Simulation summary

Crystal & Space group & System & Theory & Remark & Result & lab value \\
\hline
L12 Fe3Ge & - & substitutional cadmium impurity at the germanium site, 1 in 8 & LDA (VWN) & - & average DOS within approximately ±0.4 eV of the Fermi level 0.935 states/eV per atom; spin polarization near the Fermi level -50.78 %; total magnetic moment per cell 50.88 Bohr magnetons; maximum local spin moment 2.166 Bohr magnetons & - \\
AlCu2S2ScSe2 & C2 & - & DFT-HSE06 & - & lattice parameter a 7.735 Å; b lattice parameter 11.25 Å; lattice parameter c 5.464 Å; calculated density 4.068 g cm⁻³; mean nearest-neighbour distance 2.339 Å; avg. distance from Sc to its 4 NNs 2.513 Å & - \\
α-gallium(III) oxide & - & substitutional gold impurity at the gallium site, 1 in 16 & DFT-r2SCAN & doubtful & theoretical largest gap near E_F 1.252 eV & undoped Ga2O3 (α, corundum, R-3c): band gap 5.1 eV \\
AlAs3Ga2 & Cc & - & DFT (LDA) & - & CBM effective mass 0.05 m_e & - \\
BeSTe2Zn2 & P6_3mc & - & DFT-HSE06 & - & CBM effective mass 0.20 m_e & - \\
Al2CNSc6 & Fm-3m & - & DFT (LDA) & - & average DOS within approximately ±0.4 eV of the Fermi level 0.370 states/eV per atom & - \\
LaRh2SbAs & P4/nmm & - & DFT-r2SCAN & - & lattice parameter a 4.463 Å; lattice parameter c 10.15 Å; calculated density 8.893 g cm⁻³; mean nearest-neighbour distance 2.686 Å; closest atom–atom distance 2.462 Å & - \\
CsKAs2P & Fmmm & - & DFT-r2SCAN & - & lattice parameter a 8.616 Å; b lattice parameter 9.970 Å; lattice parameter c 16.32 Å & - \\